DFT results

formula & system & functional & E_vac − E_VBM [eV] \\
\hline
Ga2HgSe2 & slab cut parallel to the (010) plane, about 9 Å thick ({11-20} on the underlying hexagonal axes) & sX-LDA & 5.17 \\